Simulation summary

ωB97M-V without VV10//ωB97X-D3(BJ) gives gaseous ZrCl4(AsH3) (name: (arsine)tetrachlorozirconium) an electric dipole moment of 4.08 D. PBE0-D3(BJ) predicts that gaseous SnH2I2 has a molecular dipole moment of 1.67 D, a HOMO level of -7.70 eV, a calculated energy difference between the LUMO and the HOMO of 5.56 eV, a ZPE of 39.1 kJ mol⁻¹, a S°(298 K) of 350 J/(mol K) and an ω of the strongest IR band (harmonic) of 603 1/cm. PBE0-D3(BJ) predicts that gaseous InCl3(CO) has a molecular dipole moment of 2.56 D, a HOMO level of -9.17 eV, a calculated energy difference between the LUMO and the HOMO of 6.70 eV, a ZPE of 26.0 kJ mol⁻¹, a S°(298 K) of 411 J/(mol K) and an ω of the strongest IR band (harmonic) of 386 1/cm. scalar-relativistic r2SCAN predicts that a neutral Cu atom interacting with a neutral Cd atom in vacuum (lowest-lying state found, taken as positive with the positive pole at Cd) has a dipole moment at a separation of 0.3 Å of 0.75 D, a dipole moment at a separation of 0.35 Å of 0.22 D, a dipole moment at a separation of 0.4 Å of 1.30 D, a dipole moment at a separation of 0.45 Å of 2.78 D, a dipole moment at a separation of 0.5 Å of -0.82 D and a dipole moment at a separation of 0.6 Å of -0.77 D. PBE0-D3(BJ) gives gaseous Mo(NtBu)2(OtBu)2 a molecular dipole moment of 1.73 D, a HOMO level of -6.29 eV, a calculated energy difference between the LUMO and the HOMO of 5.62 eV, a ZPE of 1325.5 kJ mol⁻¹, a S°(298 K) of 752 J/(mol K) and an ω of the strongest IR band (harmonic) of 1006 1/cm. PBE0-D3(BJ) gives gaseous Cu(acac)2 (acac: acetylacetonate) a μ of 0.00 D, a HOMO energy of -6.42 eV, a calculated ε_LUMO − ε_HOMO of 4.83 eV, a zero-point energy of 594.1 kJ mol⁻¹ and a S°(298 K) of 558 J/(mol K). scalar-relativistic r2SCAN predicts that a neutral S atom interacting with a neutral Cs atom in vacuum (lowest-lying state found, taken as positive with the positive pole at Cs) has a dipole moment at a separation of 0.25 Å of -0.01 D, a dipole moment at a separation of 0.3 Å of -1.11 D, a dipole moment at a separation of 0.35 Å of 1.27 D, a dipole moment at a separation of 0.4 Å of -4.45 D, a dipole moment at a separation of 0.45 Å of -4.32 D and a dipole moment at a separation of 0.5 Å of -3.04 D. ωB97M-V without VV10//ωB97X-D3(BJ) gives gaseous MoOF (name: fluorooxomolybdenum) an electric dipole moment of 1.44 D. scalar-relativistic r2SCAN predicts that a neutral Si atom interacting with a neutral Sb atom in vacuum (lowest-lying state found, taken as positive with the positive pole at Sb) has a dipole moment at a separation of 2.2 Å of -0.23 D. scalar-relativistic r2SCAN predicts that an isolated pair of neutral B and Nb atoms (lowest electronic state found, positive if the Nb end is positive) has a dipole moment at a separation of 0.9 Å of 3.88 D, a dipole moment at a separation of 1 Å of 4.34 D, a dipole moment at a separation of 1.1 Å of 3.32 D, a dipole moment at a separation of 1.2 Å of 4.31 D, a dipole moment at a separation of 1.3 Å of 4.70 D and a dipole moment at a separation of 1.4 Å of 4.82 D. scalar-relativistic r2SCAN gives a neutral C atom interacting with a neutral Na atom in vacuum (lowest-lying state found, taken as positive with the positive pole at Na) a dipole moment at a separation of 0.07 Å of -0.62 D, a dipole moment at a separation of 0.1 Å of -1.04 D, a dipole moment at a separation of 0.125 Å of -1.33 D, a dipole moment at a separation of 0.15 Å of -1.56 D, a dipole moment at a separation of 0.2 Å of -1.84 D and a dipole moment at a separation of 0.25 Å of -2.72 D. ωB97X-D3(BJ) predicts that gaseous RhH(acac)I(CO) (acac: acetylacetonate) has an electric dipole moment of 5.63 D.